At the r²SCAN level, ZnIr$_2$Ni$_8$ in #12 shows a Fermi-level density of states of 0.97 per eV per atom.
According to r2SCAN + SOC, HgNa$_4$Br$_4$ in #87 has a spin-orbit-induced spin splitting in the valence band of 0.00 meV, a valence-band spin-splitting coefficient α of 0.00 eV Å, a conduction-electron spin splitting of 0.00 meV and a conduction band spin splitting parameter α$_c$ of 0.00 eV Å.
At the r2SCAN+rVV10 level, VWSb in I4/mmm shows a n(V 3d) per atom summed over filled states of 4.0, an occupied V 3d band centre relative to E$_F$ of -1.82 eV, a n(W 5d) per atom summed over filled states of 5.0, an occupied W 5d band centre relative to E$_F$ of -2.76 eV, a n(Sb 5s) per atom summed over filled states of 1.7 and an occupied Sb 5s band centre relative to E$_F$ of -9.28 eV.
At the r2SCAN+U level, MgV(CO3)2 in R-3 shows a first-neighbor distance r(C–O) of 1.28 Å, a first-neighbor distance r(Mg–O) of 2.09 Å and a first-neighbor distance r(V–O) of 2.16 Å.